compound; symmetry; case; functional; atomic volume [Å³/atom]
vanadium zinc tin carbide V₄ZnSnC₂; P6̄m2, No. 187; -; r²SCAN+SOC; 12.6
Ba4O3; P-43m; +2.4% biaxial strain in the (111) plane; r²SCAN+D3(BJ); 32.1
Hf3ZrN; Pm-3m; -; LDA; 17.3
magnesium platinum phosphide MgPt₅P; P4/mmm, No. 123; -; vdW-DF-C09; 15.2